Task: estimate the DFT-r2SCAN result for FePt2Cu (Pmmm).
Answer: 11 component of the elastic stiffness tensor in Voigt notation 323 GPa, 12 component of the elastic stiffness tensor in Voigt notation 203 GPa, 13 component of the elastic stiffness tensor in Voigt notation 123 GPa, 22 component of the elastic stiffness tensor in Voigt notation 270 GPa, 23 component of the elastic stiffness tensor in Voigt notation 185 GPa and 33 component of the elastic stiffness tensor in Voigt notation 361 GPa

Q: What does r²SCAN+U give for MgTiW(PO4)3 (Cc)?
A: The 11 component of the elastic stiffness tensor in Voigt notation is 174 GPa, the 12 component of the elastic stiffness tensor in Voigt notation is 92.8 GPa, the 13 component of the elastic stiffness tensor in Voigt notation is 97.0 GPa, the 22 component of the elastic stiffness tensor in Voigt notation is 206 GPa, the 23 component of the elastic stiffness tensor in Voigt notation is 122 GPa and the 33 component of the elastic stiffness tensor in Voigt notation is 202 GPa.

Q: What does DFT-r2SCAN give for Pd3Au2Al2 (C2/m)?
A: The 44 component of the elastic stiffness tensor in Voigt notation is 72.0 GPa, the 55 component of the elastic stiffness tensor in Voigt notation is 32.0 GPa, the 66 component of the elastic stiffness tensor in Voigt notation is 70.6 GPa, the 15 component of the elastic stiffness tensor in Voigt notation is -6.4 GPa, the 25 component of the elastic stiffness tensor in Voigt notation is 6.6 GPa and the 35 component of the elastic stiffness tensor in Voigt notation is 15.5 GPa.

Q: What does r²SCAN+rVV10 give for NaReH2Cl8 (P-1)?
A: The 11 component of the elastic stiffness tensor in Voigt notation is 23.7 GPa, the 12 component of the elastic stiffness tensor in Voigt notation is 4.4 GPa, the 13 component of the elastic stiffness tensor in Voigt notation is 7.6 GPa, the 22 component of the elastic stiffness tensor in Voigt notation is 22.3 GPa, the 23 component of the elastic stiffness tensor in Voigt notation is 6.6 GPa and the 33 component of the elastic stiffness tensor in Voigt notation is 32.4 GPa.